Simulation summary

DFT-PBEsol gives Ta4GaTe2Se2S4 (space group Imm2) (remark: doubtful: the cell and its end members may not have kept one structure) a formation energy referenced to the F-43m phases of Ta4GaTe4S4 and Ta4GaSe4S4 of 8.137 meV/atom.